DFT results

Sr<sub>3</sub>VN<sub>3</sub> (space group P6<sub>3</sub>/m, no. 176) by r²SCAN -> electron effective mass in the ab plane 3.2 m_e, electron effective mass along c 1.6 m_e